Co impurity at the hcp Ru (10-13)[1-210] symmetric tilt GB (substituting for Ru, 1.5 solute atoms per nm²) was studied in r2SCAN + Landauer transport (remark: this method missed its lab check on pure metals' clean boundaries; the functionals differ widely on the added resistance; what a magnetic solute adds depends strongly on the functional; the functionals differ on the solute's moment; may not be converged), where its RA_doped − RA_clean equals 0.024 fΩ m², its specific resistance (resistance × area) equals 0.343 fΩ m², its 1 − T̄ (T̄ = mean electron transmission probability) equals 37.7 % and its Landauer conductance divided by cross-sectional area equals 1.099 ×10¹⁵ S/m².
Within HSE06, the Cl_O defect in tetragonal TiPbO3 (P4mm) (on the 1b site with 1 Ti neighbours at a mean 1.76 Å) (remark: this method missed its lab check on levels) is found to have a zero-phonon transition energy for hole capture by the q = 0 defect of 2.32 eV, a relaxation energy E_rel (hole capture, initial charge 0) of 0.90 eV, an avg. phonon energy (h⁺ capture at q = 0) of 83 meV, a lower bound to the Huang-Rhys S factor for hole capture at a centre in charge state 0 of 10.8, a classical hole capture barrier from the configuration coordinate diagram (initial charge 0) of 0.56 eV and a peak photon energy emitted if hole capture by the 0 charge state is radiative of 1.42 eV.
Within RPBE, a lone Au adatom at a step of Mo(110) whose edge runs along a close-packed row (remark: the same calculation in r2SCAN+rVV10 missed its lab check on barriers) is found to have a hopping activation energy on the upper side of the step, on the terrace of 0.155 eV, an activation energy for adatom hopping along the foot of the step of 0.194 eV, a downhill hopping barrier across the step, from the upper edge of 0.202 eV and an excess energy of the hop-down transition state over the terrace-hop transition state of 0.042 eV.
An O atom (bonded to 4 Zn; 3.08 Å from the defect) at an O vacancy holding two H (charge 0; as two H on metals; the missing O was bonded to 4 Zn; nearest metals Zn at 1.7 Å, Zn at 1.8 Å, Zn at 2.8 Å, Zn at 2.9 Å and Zn at 3.7 Å) in gallium zinc oxide (amorphous, 1 Ga per 5 Zn) was studied in r2SCAN (remark: not checked against measurements; a learned potential made the glass; with the core hole its sign may differ), where its initial-state O 1s core-level shift (CLS) from the mean O binding energy in the defect-free film equals 0.12 eV and its initial-state O 1s core-level shift (CLS) from the same atom's binding energy in the pristine structure equals 0.02 eV.
The etch step *OH + *OH → *O + H2O(g) (H2O forming from OH and a neighbouring OH; once the site has reacted with 2 HBr) on clean tetragonal SrTiO3(001) with SrO as the outermost layer (1.21 nm² cell) was studied in r2SCAN+rVV10 (remark: the initial surface may have a lower form), where its ZPE correction to ΔEr to the separated products equals -0.09 eV.
Within harmonic transition-state theory on optB88-vdW//rev-vdW-DF2, the reaction Ta(NH3)F4* → Ta(NH2)(HF)F3* on N-terminated ε-TaN(10-11) (remark: the same calculation in rev-vdW-DF2 missed its lab check on barriers; only an estimate, as no saddle converged) is found to have a log10 of the forward rate constant in s⁻¹ at 200 °C of -9.7, a log10 of the forward rate constant in s⁻¹ at 300 °C of -5.5, a log10 of the forward rate constant in s⁻¹ at 400 °C of -2.6 and a lg(k_rev/s⁻¹) at 300 °C of 2.2.
parallel-stacked bilayer InSe in the AbbA BccB configuration (at +1% biaxial strain, sites lettered from the bottom, anions in capitals) was studied in LDA (remark: not checked against measurements), where its calculated electronic band gap equals 0.90 eV.
Within transition-state theory on r2SCAN+rVV10, the reaction HfCl4 → HfCl3* + Cl* at a full inhibitor layer of 3-hexyne (bound by hexyne → C6H9* + ½ H2; 3.4 per nm²) on pristine W(110) (1.48 nm² cell, gas at 10 Pa) (remark: not checked against measurements; the product can fall back, so it assumes a further step that takes 1 s; the top may be a constrained point on the way into the layer; with estimated vibrations) is found to have a common logarithm of the net per-site reaction rate in s⁻¹ at 150 °C, competition from other reactions ignored of -23.1, a common logarithm of the net per-site reaction rate in s⁻¹ at 250 °C, competition from other reactions ignored of -21.3 and a common logarithm of the net per-site reaction rate in s⁻¹ at 350 °C, competition from other reactions ignored of -20.1.